one Pb atom on free-standing monolayer h-BN with a single B vacancy whose 3 rim atoms are replaced by O | r2SCAN+rVV10 (remark: this method missed its lab check) | −ΔE_ads at the most stable site, relative to the free atom 0.64 eV | transition-state energy for penetration relative to the free atom 5.34 eV | most favorable site energy measured from bulk lead 2.46 eV | transition-state energy of through-layer migration, bulk lead as reference 8.44 eV | energy of the most strongly bound site measured from the adatom state on the pristine sheet -0.11 eV | saddle-point energy for permeation through the sheet, relative to an adatom on the pristine sheet 5.87 eV
Cs adatom on free-standing N-doped monovacancy graphene, with the 3 atoms around the C vacancy replaced by N | RPBE on r2SCAN+rVV10 geometries (remark: the same calculation in r2SCAN+rVV10 missed its lab check) | −ΔE_ads at the most stable site, relative to the free atom 2.78 eV | transition-state energy for penetration relative to the free atom 7.88 eV | energy of the most strongly bound site measured from the adatom state on the pristine sheet -1.68 eV | saddle-point energy for permeation through the sheet, relative to an adatom on the pristine sheet 8.97 eV